compound; symmetry; system; theory; remark; result
Mn2Mo3Pt2Ni3 intermetallic; No. 123; -2% equibiaxial strain in (110); PBEsol; -; "density of electronic states g(E) within roughly 0.2 eV on either side of the Fermi level 0.898 states/eV per atom; electron spin polarization in an energy window around EF -7.74 %; E_strain 10.38 meV atom⁻¹; mean in-plane stress (negative in compression) -6.514 GPa"
Cu4Ni2SiGeO10; Cm; +1.5% uniaxial strain along [001]; PBEsol; doubtful: two programs disagree under PBEsol; magnetization M 0.23 μB/atom
rubidium ruthenium fluoride (Rb2RuF6); No. 164; -; PBEsol; -; "aggregate shear-wave velocity VS 1.565 km s⁻¹; ΘD (elastic) 205.9 K"
Zr2Nb2Ge3; C2/m; -; PBEsol; -; mean atomic volume 18.0 Å³ per atom
HfRuRhIn; P42/mmc; -; MACE-MPA-0 (machine-learned potential); -; ΔE relative to the F-43m configuration -5.007 meV atom⁻¹
AgCuHgSnTe4; No. 82; -; r2SCAN; -; formation energy -0.19 eV/atom
Nb2AsP; Cm; -; AM05; -; density of electronic states g(E) within roughly 0.4 eV on either side of the Fermi level 0.289 states/eV per atom
BaHOI; No. 186; -; MS-B86bl; -; formation energy -1.83 eV/atom
Hf4Pd5In; P4/mmm; -; SevenNet-l3i5 (machine-learned potential); -; frequency of the lowest Γ-point optical mode (negative values denote imaginary frequencies) 21.56 cm^-1
CaMgPH; No. 166; -1% equibiaxial strain in (0001); TPSS; -; calculated energy band gap 1.41 eV
C16H4Br4N4; No. 2; +3.6% equibiaxial strain in (100); r²SCAN+D3(BJ); -; calculated energy band gap 1.73 eV
magnesium orthotitanate (Mg2TiO4); No. 74; -0.8% equibiaxial strain in (010); HSE06; -; "calculated minimum vertical band gap 5.176 eV; E_strain 1.451 meV atom⁻¹; mean in-plane stress (negative in compression) -2.427 GPa"
manganese hafnium fluoride (MnHfF6); No. 148; -; MACE-MPA-0 (machine-learned potential); doubtful; frequency of the lowest Γ-point optical mode (negative values denote imaginary frequencies) 28.98 cm^-1
MoFeIr2 intermetallic; No. 123; -; HSE06; -; frequency of the lowest Γ-point optical mode (negative values denote imaginary frequencies) 87.56 cm^-1
Sn4PbZnSe6; C2/m; -; r2SCAN; -; calculated energy band gap 0.30 eV
V2MoTe6; C2/m; -0.75% uniaxial strain along [100]; rVV10; -; "E_strain 0.135 meV atom⁻¹; stress along the uniaxial loading direction (positive for tension) -0.187 GPa"